First-principles data

At the r²SCAN level, a (110) slab of ScAgZn₂ (Fm3̄m) (9.0 Å thick) shows an electronic DOS in a window of about ±0.2 eV centered on the Fermi energy of 0.373 states/eV per atom.
At the rev-vdW-DF2 level, a 2D sheet of WMoTe₄ (Pmn2₁) (1 layer thick) shows an electronic DOS in a window of about ±0.2 eV centered on the Fermi energy of 0.185 states/eV per atom.